Calculated properties

Within HSE06+rVV10 on r²SCAN+rVV10 geometries, one Ni atom on free-standing pristine monolayer 1H-MoTe2 (remark: the same calculation in r2SCAN+rVV10 missed its lab check) is found to have an adsorption energy at the most stable site, relative to the isolated atom (positive = bound) of 3.10 eV and a transition-state energy relative to the isolated atom, for passage through the sheet of -2.83 eV.

single Ir atom on free-standing monolayer 1H-MoS2 with a V_MoS6 vacancy complex (one Mo and its six S neighbours missing) was studied in HSE06+rVV10 on r²SCAN+rVV10 geometries (remark: the same calculation in r2SCAN+rVV10 missed its lab check; the empty opening is metastable), where its adsorption energy at the most stable site, relative to the isolated atom (positive = bound) equals 7.89 eV and its ΔE at the most stable site, relative to an adatom on the defect-free sheet equals -4.86 eV.

one Cs atom on suspended single-layer 1H-MoSe2 with two vertically aligned Se vacancies, one per face was studied in rev-vdW-DF2 on r²SCAN+rVV10 geometries (remark: the same calculation in r2SCAN+rVV10 missed its lab check), where its adsorption energy at the most stable site, relative to the isolated atom (positive = bound) equals 2.55 eV, its transition-state energy relative to the isolated atom, for passage through the sheet equals 3.16 eV, its ΔE at the most stable site, relative to an adatom on the defect-free sheet equals -1.08 eV and its energy at the through-sheet saddle point with respect to an adatom on the defect-free sheet equals 4.63 eV.

Within HSE06+rVV10 on r²SCAN+rVV10 geometries, one Pb atom on free-standing monolayer h-BN with a single B vacancy (remark: the same calculation in r2SCAN+rVV10 missed its lab check) is found to have an adsorption energy at the most stable site, relative to the isolated atom (positive = bound) of 6.42 eV, a transition-state energy relative to the isolated atom, for passage through the sheet of -1.95 eV, a ΔE at the most stable site, relative to an adatom on the defect-free sheet of -5.92 eV and an energy at the through-sheet saddle point with respect to an adatom on the defect-free sheet of -1.44 eV.

Within RPBE on r²SCAN+rVV10 geometries, Ga (single atom) / pristine free-standing graphene (remark: the same calculation in r2SCAN+rVV10 missed its lab check; may not be converged) is found to have an adsorption energy at the most stable site, relative to the isolated atom (positive = bound) of 0.48 eV and a transition-state energy relative to the isolated atom, for passage through the sheet of 8.92 eV.

A pair of substitutional chlorine (replacing copper) and interstitial oxygen atoms in Cu (space group Fm-3m, No. 225) (108-site cell, 2.57 Å separation, no common host neighbours, O with 5 Cu neighbours) was studied in RPBE on rescaled r²SCAN geometries (remark: not checked against measurements), where its E_b (positive if bound) equals 0.444 eV.

one Re atom on free-standing pristine monolayer 1H-MoS2 was studied in HSE06+rVV10 on r²SCAN+rVV10 geometries (remark: the same calculation in r2SCAN+rVV10 missed its lab check; a second code binds it more weakly; a lower state that displaces an atom of the sheet isn't counted), where its adsorption energy at the most stable site, relative to the isolated atom (positive = bound) equals 2.40 eV.

Within RPBE on r²SCAN+rVV10 geometries, one Ag atom on suspended single-layer 1H-WSe2 with two adjacent Se2 double vacancies, each an empty column (remark: the same calculation in r2SCAN+rVV10 missed its lab check) is found to have an adsorption energy at the most stable site, relative to the isolated atom (positive = bound) of 1.48 eV, a transition-state energy relative to the isolated atom, for passage through the sheet of 1.00 eV, a ΔE at the most stable site, relative to an adatom on the defect-free sheet of -1.41 eV and an energy at the through-sheet saddle point with respect to an adatom on the defect-free sheet of 1.07 eV.

lone Sr atom on a substrate-free pristine 1H-WS2 single layer was studied in HSE06+rVV10 on r²SCAN+rVV10 geometries (remark: the same calculation in r2SCAN+rVV10 missed its lab check), where its adsorption energy at the most stable site, relative to the isolated atom (positive = bound) equals 1.04 eV and its transition-state energy relative to the isolated atom, for passage through the sheet equals 7.79 eV.

single Re atom on free-standing graphene with a six-atom vacancy (one ring removed) whose 6 edge atoms are each terminated by one F was studied in RPBE on r²SCAN+rVV10 geometries (remark: the same calculation in r2SCAN+rVV10 missed its lab check; a second code binds it more weakly; a lower state that displaces an atom of the sheet isn't counted), where its adsorption energy at the most stable site, relative to the isolated atom (positive = bound) equals 0.00 eV.

Within HSE06+rVV10 on r²SCAN+rVV10 geometries, one Fe atom on free-standing graphene with a four-atom hole (one C and its three neighbours) whose 6 rim atoms each carry one H (remark: the same calculation in r2SCAN+rVV10 missed its lab check) is found to have an adsorption energy at the most stable site, relative to the isolated atom (positive = bound) of 1.37 eV, a transition-state energy relative to the isolated atom, for passage through the sheet of 0.19 eV, a ΔE at the most stable site, relative to an adatom on the defect-free sheet of -1.23 eV and an energy at the through-sheet saddle point with respect to an adatom on the defect-free sheet of 0.33 eV.

one Zn atom on free-standing monolayer h-BN with a six-atom hole (one ring) whose 6 rim atoms each carry one H was studied in RPBE on r²SCAN+rVV10 geometries (remark: the same calculation in r2SCAN+rVV10 missed its lab check), where its adsorption energy at the most stable site, relative to the isolated atom (positive = bound) equals -0.12 eV, its transition-state energy relative to the isolated atom, for passage through the sheet equals 1.66 eV, its ΔE at the most stable site, relative to an adatom on the defect-free sheet equals 0.02 eV and its energy at the through-sheet saddle point with respect to an adatom on the defect-free sheet equals 1.56 eV.

Ga single atom + 21.8° 5/7 tilt GB (B-B bonds) in free-standing h-BN monolayer was studied in r²SCAN+rVV10 (remark: this method missed its lab check), where its adsorption energy at the most stable site, relative to the isolated atom (positive = bound) equals 1.07 eV, its transition-state energy relative to the isolated atom, for passage through the sheet equals 3.50 eV, its energy at the most stable site relative to bulk Ga equals 1.96 eV, its transition-state energy for passing through the sheet, relative to bulk Ga equals 6.53 eV, its ΔE at the most stable site, relative to an adatom on the defect-free sheet equals -0.75 eV and its energy at the through-sheet saddle point with respect to an adatom on the defect-free sheet equals 3.82 eV.

single Cu atom on freestanding 1H-WSe2 monolayer with one Se vacancy in the top Se layer was studied in rev-vdW-DF2 on r²SCAN+rVV10 geometries (remark: the same calculation in r2SCAN+rVV10 missed its lab check), where its adsorption energy at the most stable site, relative to the isolated atom (positive = bound) equals 2.82 eV and its ΔE at the most stable site, relative to an adatom on the defect-free sheet equals -1.83 eV.

Bi adatom on a free-standing 1T-PtSe2 monolayer with a nearest-neighbour Se divacancy across the layer, one vacancy in the top and one in the bottom face was studied in HSE06+rVV10 on r²SCAN+rVV10 geometries (remark: the same calculation in r2SCAN+rVV10 missed its lab check; may not be converged), where its adsorption energy at the most stable site, relative to the isolated atom (positive = bound) equals 4.24 eV, its transition-state energy relative to the isolated atom, for passage through the sheet equals -2.47 eV, its ΔE at the most stable site, relative to an adatom on the defect-free sheet equals -3.21 eV and its energy at the through-sheet saddle point with respect to an adatom on the defect-free sheet equals -1.45 eV.

Within HSE06+rVV10 on r²SCAN+rVV10 geometries, one Co atom on suspended single-layer 1H-MoSe2 with two adjacent Se2 double vacancies, each an empty column (remark: the same calculation in r2SCAN+rVV10 missed its lab check) is found to have an adsorption energy at the most stable site, relative to the isolated atom (positive = bound) of 3.68 eV, a transition-state energy relative to the isolated atom, for passage through the sheet of -2.02 eV, a ΔE at the most stable site, relative to an adatom on the defect-free sheet of -2.56 eV and an energy at the through-sheet saddle point with respect to an adatom on the defect-free sheet of -0.90 eV.